Calculated properties

Within PBE+D3(BJ), the (100) surface of InAlO3 [C2/m] (12.6 Å film) is found to have an electron affinity (EA) of 4.17 eV.

A (110)-oriented surface of anatase HfO$_{2}$ [I4$_{1}$/amd, No. 141] (4.2 Å thick layer) was studied in DFT (PBEsol), where its electron affinity (EA) equals 2.47 eV. Experimentally, HfO2 (phase not stated) has an electron affinity of 2.5 eV.

Within rVV10, an ultrathin sheet of InGaSSe [P6$_{3}$mc, No. 186] (1 ML) is found to have an electron affinity (EA) of 4.71 eV.

A sheet of BiSbTe3 [R3m] (1 layer) was studied in PBEsol+D3(BJ) (remark: doubtful), where its electron affinity (EA) equals 4.38 eV.